## complexation equilibrium [Ni(H2O)6]²⁺ + C2H4NO2⁻ ⇌ [Ni(C2H4NO2)(H2O)4]⁺ + 2 H2O in water, ligand, in any protonation state: acetohydroxamate
PBE0-D3(BJ)/SMD//B3LYP-D4 with no outer waters results
remark: the same calculation in ωB97M-V/SMD missed its lab check; the method's mean absolute error on like measurements is 8.8 log units; a structure keeps a stray imaginary mode
log10 of the binding constant at 25 °C: 17.1

## displacement of one H2O from [In(H2PO4)(H2O)5]²⁺(aq) by H2PO4⁻(aq) to form [In(H2PO4)2(H2O)4]⁺(aq), ligand, in any protonation state: phosphate
ωB97M-V/SMD//B3LYP-D4 with 12 explicit outer waters results
remark: this method missed its lab check; the method's mean absolute error on like measurements is 1.8 log units
log10 of the binding constant at 25 °C: 1.6
standard Gibbs energy of reaction at 25 °C: -9.0 kJ/mol

## the aqueous equilibrium [Bi(H2O)8]³⁺ + HPO4²⁻ ⇌ [Bi(H2PO4)(OH)(H2O)4]⁺ + 3 H2O, ligand, in any protonation state: phosphate
ωB97M-V/C-PCM//B3LYP-D4 with no outer waters results
remark: the same calculation in ωB97M-V/SMD missed its lab check
log10 of the binding constant at 25 °C: 35.4

## reaction of [Co(H2O)6]²⁺ with C4H4O4²⁻ in water to give [Co(C4H4O4)(H2O)5] and H2O, ligand, in any protonation state: succinate
PBE0-D3(BJ)/SMD//B3LYP-D4 with no outer waters results
remark: the same calculation in ωB97M-V/SMD missed its lab check; the method's mean absolute error on like measurements is 8.8 log units
log10 of the binding constant at 25 °C: 13.5

## reaction [Hg(H2O)6]²⁺ + C2H8N2 ⇌ [Hg(C2H8N2)(H2O)3]²⁺ + 3 H2O in aqueous solution, ligand, in any protonation state: ethylenediamine
PBE0-D3(BJ)/SMD//B3LYP-D4 with no outer waters results
remark: the same calculation in ωB97M-V/SMD missed its lab check; the method's mean absolute error on like measurements is 8.8 log units
log10 of the binding constant at 25 °C: 19.4

## C3H4N2 binding to [Fe(H2O)6]²⁺ in water (giving [Fe(C3H4N2)(H2O)5]²⁺ + H2O), ligand, in any protonation state: imidazole
ωB97M-V/SMD//B3LYP-D4 with 12 explicit outer waters results
remark: this method missed its lab check; the method's mean absolute error on like measurements is 1.8 log units
log10 of the binding constant at 25 °C: 4.6
standard Gibbs energy of reaction at 25 °C: -26.4 kJ/mol

## the aqueous equilibrium [Fe(H2O)6]³⁺ + C3H6NO3⁻ ⇌ [Fe(C3H6NO3)(H2O)4]²⁺ + 2 H2O, ligand, in any protonation state: L-serinate
LC-ωPBE-D3(BJ)/SMD//B3LYP-D4 with no outer waters results
remark: the same calculation in ωB97M-V/SMD missed its lab check; the method's mean absolute error on like measurements is 8.8 log units
log10 of the binding constant at 25 °C: 27.0

## reaction [In(H2O)6]³⁺ + F⁻ ⇌ [InF(H2O)5]²⁺ + H2O in aqueous solution
ωB97M-V/SMD//B3LYP-D4 with 12 explicit outer waters plus a DLPNO-CCSD(T) correction found without them results
remark: the same calculation in ωB97M-V/SMD missed its lab check; the method's mean absolute error on like measurements is 2.3 log units
log10 of the binding constant at 25 °C: 7.2

## displacement of one H2O from [Ru(NO3)(H2O)5]²⁺(aq) by NO3⁻(aq) to form [Ru(NO3)2(H2O)4]⁺(aq), ligand, in any protonation state: nitrate
PBE0-D3(BJ)/SMD//B3LYP-D4 with 12 explicit outer waters results
remark: the same calculation in ωB97M-V/SMD missed its lab check; the method's mean absolute error on like measurements is 2.2 log units
log10 of the binding constant at 25 °C: -1.7

## formation of [Mg(C6H5O7)(H2O)3]⁻ from [Mg(H2O)6]²⁺ and C6H5O7³⁻ with release of 3 H2O in aqueous solution, ligand, in any protonation state: citrate
ωB97M-V/SMD//B3LYP-D4 with no outer waters results
remark: this method missed its lab check; the method's mean absolute error on like measurements is 8.1 log units
log10 of the binding constant at 25 °C: 17.5
standard Gibbs energy of reaction at 25 °C: -100.1 kJ/mol

## formation of [BiCl4(H2O)2]⁻ from [BiCl3(H2O)3] and Cl⁻ in water with release of H2O
PBE0-D3(BJ)/SMD//B3LYP-D4 with no outer waters results
remark: the same calculation in ωB97M-V/SMD missed its lab check; the method's mean absolute error on like measurements is 8.8 log units
log10 of the binding constant at 25 °C: 7.6

## reaction of [Zn(H2O)6]²⁺ with C4H5NO4²⁻ in water to give [Zn(C4H5NO4)(H2O)3] and 3 H2O, ligand, in any protonation state: L-aspartate
LC-ωPBE-D3(BJ)/SMD//B3LYP-D4 with no outer waters results
remark: the same calculation in ωB97M-V/SMD missed its lab check; the method's mean absolute error on like measurements is 8.8 log units
log10 of the binding constant at 25 °C: 20.9